Computed values

Within harmonic transition-state theory on r2SCAN+rVV10//rev-vdW-DF2, C2* → 2 C* on the Rh(111) surface (remark: the same calculation in rev-vdW-DF2 missed its lab check on barriers; the slab's lower magnetic state isn't used) is found to have a log10 kf(200 °C) in s⁻¹ of 2.8, a log10 kf(300 °C) in s⁻¹ of 4.5, a log10 kf(400 °C) in s⁻¹ of 5.8 and a log₁₀(k_−1/s⁻¹), reverse step, per site with θ = 1 for each reacting adsorbate, T = 300 °C of -3.1.
the reaction Mo(N(CH3)2)4* → Mo(N(CH3)2)3* + N(CH3)2* on Mo(110) was studied in optB88-vdW//rev-vdW-DF2 (remark: this method puts whole depositions too far uphill), where its reaction energy E_rxn, non-interacting separate adsorbates equals -1.57 eV.
An In atom (neighbours O at 2.12, 2.15, 2.17, 2.20 and 2.23 Å; nearest metal Zn at 3.17 Å; 4.34 Å from the defect) at interstitial H (charge 0; as H on metal; nearest metals Zn at 1.7 Å, Ga at 2.0 Å, Zn at 3.3 Å, Zn at 3.7 Å and In at 3.7 Å) in low-density amorphous InGaZnO₄ (4.75 g/cm³) was studied in DFT-r2SCAN (remark: a learned potential made the glass; the structure isn't a minimum in HSE06; this method's Ga and In couplings were 30 to 70% too small in two measured radicals; the isotropic part lacks core polarization; this form is never the stable one in HSE06), where its A_iso(¹¹⁵In) equals -49.2 MHz, its ¹¹⁵In hyperfine coupling tensor principal component (smallest in magnitude) equals -48.1 MHz, its ¹¹⁵In HFCC (intermediate-magnitude principal component) equals -49.6 MHz and its principal ¹¹⁵In hyperfine coupling constant of greatest magnitude equals -49.9 MHz.
the ZrF₃-NHZr(OH)₃ + H₂O₂ reaction (aq, Zr–N cleavage, O–O retained, cluster model of oxidized Zr nitride surface) (3 further explicit waters, etchant at 1 mol/L, a path on which the metal first binds the new group) was studied in ωB97M-V/SMD//B3LYP-D4 (remark: this method missed its lab check; in ωB97M-V/SMD it lies below a neighboring minimum, so is no barrier from that side; includes the metal's uptake of water; the metal may hold too few waters; forms with a further bridge, which can be much lower, were left out), where its ΔG‡(TS2, H transfer) measured from the separated reactants at 25 °C equals -159.1 kJ mol⁻¹.
a Si dangling bond (backed by three O) near the interface of SiO2 on Si(001) under 1.5% biaxial tension (3.6 Å into the amorphous SiO2 from interface 2) was studied in DFT-r2SCAN (remark: one site in one model; one charge is only metastable; the same calculation in HSE06 missed its lab check), where its (+1/0) charge transition level above the Si VBM equals -0.34 eV.
Within r2SCAN+rVV10, one H2 molecule in borosilicate glass with four B to 15 Si (modelled as Si30B8O72) (at one cell's bottleneck, in a ring of 6 Si, 2 B and 8 O atoms, centred 2.05 Å from the nearest atom of the undisturbed glass, closest contact H to O 2.11 Å) (remark: the glass is a bond-switching model) is found to have a site-to-site jump distance across the barrier of 5.8 angstrom, a maximum net displacement of a glass atom in the jump over the barrier of 0.2 angstrom, a hopping barrier for that one jump from its shallower minimum, using coarser settings of 0.27 eV and a diffusion barrier of that individual hop from its more stable site, with coarser settings of 0.51 eV.
Within TASK on r2SCAN geometries, InGaZnO₄ (R3m) doped with germanium to 7.7×10²⁰ atoms/cm³ (6.25% of the zinc sites) (crystal with Ga and Zn in separate layers, periodic array of neutral dopants, at the undoped r2SCAN lattice, no spin-orbit coupling) (remark: the same calculation in HSE06 missed its lab check) is found to have a theoretical change in Eg on adding as many electrons to the undoped host in jellium of -0.039 eV, an absorption-edge blueshift for the pristine host with as many added electrons and a uniform compensating background of 1.337 eV, a m*e,opt of the undoped host at matched carrier density with jellium compensation of 0.503 m0 and a bare free-carrier plasmon energy of the impurity-free host with the same number of added electrons in jellium of 2.05 eV.
Within r2SCAN+rVV10, the etch step (*N)2(*NH)Si(OH) + HF(g) + HF(g) → (*N)2(*NH)SiF + HF(g) + H2O(g) (HF replacing OH, with a second HF as the proton's relay) on β-Si₃N₄(0001) surface with 6.0 OH groups and 6.0 NH groups per nm² (1.50 nm² cell) (remark: not checked against measurements; the surface is metastable, as it has a lower form) is found to have a relative energy of the separated products (separated reactants = 0) of -0.33 eV.
H⁺ release from aqueous [Al(C₄H₄O₆)(H₂O)₄]⁺ with elimination of H₂O to form dissolved [Al(C₄H₃O₆)(H₂O)₃] (ligand, in any protonation state: L-tartrate) was studied in PBE0-D3(BJ)/SMD//B3LYP-D4 with no outer waters and a literature proton hydration energy (remark: the same calculation in ωB97M-V/SMD missed its lab check; the method's mean absolute error on like measurements is 4.1 log units), where its ionisation constant pKa at 25 °C equals 1.7.
An O atom (bonded to 1 In, 1 Ga and 2 Zn; 3.07 Å from the defect) at interstitial H (charge -1; as a hydroxyl; nearest metals Ga at 2.5 Å, Zn at 2.7 Å, In at 2.7 Å, Zn at 3.1 Å and In at 3.2 Å) in amorphous In-Ga-Zn oxide (In:Ga:Zn = 4:1:1) was studied in LAK on r2SCAN geometries (remark: such values missed their lab check; a learned potential made the glass; it may ionize in a larger cell; metals trap two of the electrons, and in HSE06 such forms are almost never as stable as charge +1), where its C_Q (e²qQ/h) of ¹⁷O equals 3.76 MHz.
Within ωB97M-V with measured sublimation enthalpies, the reaction RuH2(PF3)4(g) + 1/8 chd(g) → Ru(s) + 4 PF3(g) + 3/4 CH4(g) (chd: 1,3-cyclohexadiene) (remark: this method missed its lab check) is found to have an enthalpy of reaction at 298 K of 1.15 eV.
Within DFT-r2SCAN, the fcc Cu(001) / 7 C atoms per nm² / fcc Cu(001) junction (listed from the bottom up, close-packed rows parallel) (remark: an idealized interface) is found to have an average QTAIM (Bader) charge of the interlayer C atoms of -0.52 e and a shortest C-Cu contact of 1.99 angstrom.
The reaction O-H* + HfCl4 → O-HfCl3* + HCl at a full inhibitor layer of iodoethane (bound by EtI → C2H5* + I*; 1.7 per nm²) on a-HfO₂ with an OH site density of 6.7 sites/nm² (1.19 nm² cell) was studied in r2SCAN+rVV10 (remark: one patch of a glass that a learned potential made), where its Bader charge on the reacting O atom in the transition state equals -1.31 e, its Bader charge on the reacting H atom in the transition state equals 0.42 e, its Bader charge on the reacting Hf atom in the transition state equals 2.47 e and its Bader charge on the reacting Cl atom in the transition state equals -0.45 e.
Within DFT-HSE06, a Si dangling bond (three C back bonds) near the interface of SiO₂ with the polar faces of 4H-SiC (0.8 Å into the 4H-SiC from interface 1, the Si face, (0001), of 4H-SiC against SiO2, total charge 0, reaction: Si-H + HCl → Si-Cl + H2) (remark: one path at one site in one model; not checked against measurements) is found to have a barrier for the forward reaction of 1.55 eV, a barrier height for the reverse reaction of 1.28 eV and an energy difference between final and initial states, E_f − Ei of 0.27 eV.
Within RPBE//r2SCAN+rVV10, the removal of one surface atom as SiF4(g) on rearranged OH-terminated amorphous SiO₂ after adsorption of 4.1 HF/nm² (1.45 nm² cell) (remark: not checked against measurements; a rebuilt layer, which a real surface needn't reach; an upper bound; one patch of a glass that a learned potential made) is found to have a removal energy at the easiest site found, with any ligands taken from the surface of 3.72 eV.
Within DFT-r2SCAN, a Ga atom (neighbours O at 1.82, 1.85, 1.85 and 1.86 Å; nearest metal Ga at 3.06 Å; 2.46 Å from the defect) at interstitial H (charge 0; as H on metal; nearest metals Zn at 1.7 Å, Ga at 2.0 Å, Zn at 2.3 Å, Ga at 2.5 Å and Ga at 3.4 Å) in amorphous mixed oxide of indium, gallium and zinc in the atomic proportions 1:1:2 (remark: a learned potential made the glass; the structure isn't a minimum in HSE06; this form is never the stable one in HSE06) is found to have a local s spin magnetization inside the PAW sphere of -0.002 electrons, a p-electron spin moment of the atom within its PAW sphere of -0.003 electrons and a l = 2 spin population in the atom's PAW augmentation sphere of -0.001 electrons.
gaseous Zr(C8H13O3)2(OiPr)2 (C8H13O3 has SMILES CC([O-])=CC(=O)OC(C)(C)C) (from the crystal with space group C2/c, 2 formula units per primitive cell, an ordered model of a disordered crystal) was studied in rev-vdW-DF2, where its dipole moment magnitude equals 3.53 D and its mean r(Zr–O) equals 2.104 angstrom.
The band of the O-H stretch of weakly hydrogen-bonded OH bonded to three In (the lower in wavenumber of 2 such; one mode per cell) at the reacting site after the step O-H* + HfCl4 → O-HfCl3* + HCl on hydroxylated (111) surface of bixbyite In₂O₃ with a bridging OH density of 3.4 nm⁻² (1.8 nm² cell) was studied in r2SCAN+rVV10 (remark: such values missed their lab check in r2SCAN+rVV10; the product may have lower forms), where its harmonic wavenumber equals 3561 1/cm and its ν̃_harm with H replaced by ²H equals 2594 1/cm.
Within binary-encounter-Bethe (BEB) theory on Hartree-Fock orbitals with an ωB97M-V threshold, gaseous GaMe(tBu) (name: (tert-butyl)(methyl)gallium) (remark: not checked against measurements) is found to have a maximum total electron ionization cross section σ_max of 17.2 Å² and an energy of the electron-impact ionisation cross-section maximum of 72 eV.
Within detailed balance with unit sticking on r2SCAN+rVV10//rev-vdW-DF2, dmbd adsorbed on Al-terminated RuAl(100) (dmbd: 2,3-dimethylbutadiene) (remark: the same calculation in rev-vdW-DF2 missed its lab check on binding energies) is found to have a log10(k_des/s⁻¹) at 200 °C of -2.3, a log10(k_des/s⁻¹) at 300 °C of 1.3 and a log10(k_des/s⁻¹) at 400 °C of 3.7.
Within ωB97X-D3(BJ), the gas-phase abstraction SiH(CH3)3 + H → Si(CH3)3 + H2 is found to have a bond length d_H-H (new bond in product 2) of 0.76 angstrom and a Mayer bond index for the second product's new H-H bond of 1.00.
Within HSE06 on r2SCAN+rVV10 geometries, a 4-layer stack of GaSe in AbbA BccB CaaC AbbA stacking (sites lettered from the bottom, anions in capitals) (remark: not checked against measurements) is found to have a valence band maximum at 0.08 of the way from Γ to M relative to the upper vacuum level of -5.746 eV, a wavefunction weight on layer 1 from the bottom at the valence band edge Ev of 13 %, a wavefunction weight on layer 2 from the bottom at the valence band edge Ev of 35 %, a wavefunction weight on layer 3 from the bottom at the valence band edge Ev of 38 %, a wavefunction weight on layer 4 from the bottom at the valence band edge Ev of 15 % and an E_CBM(Γ) − E_vac (top side) of -3.627 eV.
the gas-phase oxygen transfer MoO2(acac)2 + CO → MoO(acac)2 + CO2 (acac: acetylacetonate) was studied in ωB97M-V//ωB97X-D3(BJ) (remark: spin-contaminated), where its quantum tunnelling correction factor at 100 °C from the Eckart model for the highest transition state equals 2.3, its quantum tunnelling correction factor at 200 °C from the Eckart model for the highest transition state equals 1.6, its quantum tunnelling correction factor at 300 °C from the Eckart model for the highest transition state equals 1.4 and its quantum tunnelling correction factor at 400 °C from the Eckart model for the highest transition state equals 1.3.
Within r2SCAN+rVV10, polar orthorhombic (Pca21) ZrO2 with Ce on 6.25% of the cation sites (clamped to the polar phase's (111) plane at +3% biaxial strain, in its own lowest orientation, one quasi-random Zr30Ce2O64 cell) is found to have an effective CN of Ce of 6.6, an average bond distance of Ce to its bonded neighbors of 2.278 angstrom, an effective CN of Zr of 6.4, an average bond distance of Zr to its bonded neighbors of 2.153 angstrom, an effective CN of O of 3.2 and an average bond distance of O to its bonded neighbors of 2.160 angstrom.